Simulation summary

bare Ru(0001), surface Ru atom (bonded to 9 Ru, and to C of the adsorbate; level with the adsorbate-free surface's top heavy atom; one of 3 alike) beside reacted tricarbonyl(1,3-cyclohexadiene)ruthenium (split into C8H8O2Ru (on Ru) and CO (on Ru)), coverage 0.99 per nm² by r2SCAN ΔSCF on r2SCAN+rVV10 geometries (remark: its lab check passed, but had no case like this; other products may be lower) -> Fermi-referenced Ru 3d5/2 XPS binding energy calibrated to a single measured peak 279.61 eV, ΔBE(Ru 3d5/2) vs. the substrate peak -0.38 eV, Ru 3d5/2 initial-state shift vs. the substrate line -0.34 eV, final-state term of ΔE$_B$(Ru 3d5/2) relative to the substrate peak -0.04 eV